Simulation summary

| Formula | System | Method | Isotropic HFCC for ¹³C [MHz] | b(¹³C) (where A∥ = a + 2b) [MHz] | net spin within the atom's Voronoi cell [electrons] | Ns↑ − Ns↓ in the atom's PAW sphere [electrons] | p-orbital spin population in the atom's PAW sphere [electrons] |
|---|---|---|---|---|---|---|---|
| zinc-blende SiC | N interstitial, 3C polytype, charge +2, spin 1/2, about C2v symmetry, nucleus: C with 1 N at 1.26 Å and 2 Si at 1.89 Å, 1.26 Å from the atom with the most spin | HSE06 hybrid DFT | -28.2 | 20.7 | 0.152 | -0.001 | 0.082 |